Calculated properties

Calculations on the SrAlGe(11-20) surface (P-6m2, no. 187) (8.7 Å thick film) with LDA (remark: doubtful: it includes the strain energy of another functional's geometry) yield a surface energy of 0.99 J/m^2.

With revPBE+D3, we obtain for the KMgAs(11-20) surface (P6_3mc, no. 186) (4.5 Å thick film) (remark: doubtful: it includes the strain energy of another functional's geometry) a surface energy of 0.60 J/m^2.

With MACE-MPA-0 (machine-learned potential), we obtain for the CoPtAl2(001) surface (P2_1, no. 4) (4.7 Å thick film) a surface energy of 1.67 J/m^2.

Calculations on the lithium cuprate(010) surface (Immm, no. 71) (5.5 Å thick film) with PBEsol yield a surface energy of 0.70 J/m^2.

With r2SCAN, we obtain for the (001) surface of AlSc2N3 (I4/mmm) (19.6 Å film) a surface energy of 1.07 J/m^2.

Calculations on the L10 PdPt(101) surface (9.1 Å thick film) with EAM (force field) yield a surface energy of 1.90 J/m^2.

Calculations on the CoPtNi2Si4(100) surface (P2_1/m, no. 11) (7.7 Å thick film) with PBE yield a surface energy of 1.66 J/m^2.

Calculations on the monoclinic AlGaO3(100) surface (C2/m, no. 12) (20.9 Å thick film) with PBEsol (remark: doubtful: it includes the strain energy of another functional's geometry) yield a surface energy of 0.98 J/m^2.